{"compound": "Al0.83Sc0.17N (wurtzite), La content 4.17% of cation sites", "system": "fully relaxed Al38Sc8La2N48 supercell, one special quasi-random structure", "method": "HSE06", "longitudinal sound speed along c at open circuit [km/s]": 9.34}
{"compound": "(Mg, Ge)-codoped w-AlN with Mg on 4.17% and Ge on 4.17% of cation sites", "system": "fully relaxed Al44Mg2Ge2N48 supercell, one special quasi-random structure", "method": "r2SCAN", "longitudinal sound speed along c at open circuit [km/s]": 10.88}
{"compound": "GaN (wurtzite), La content 8.33% of cation sites", "system": "(0001) film, -1% biaxial strain, one Ga44La4N48 SQS", "method": "PBEsol", "remark": "not checked against measurements", "longitudinal sound speed along c at open circuit [km/s]": 7.31}
{"compound": "B4-type ZnO with 50% of its cation sites occupied by Mg, columnar dopant ordering along the c axis", "system": "unstrained Zn24Mg24O48 supercell", "method": "r2SCAN+rVV10", "remark": "not checked against measurements", "longitudinal sound speed along c at open circuit [km/s]": 7.10}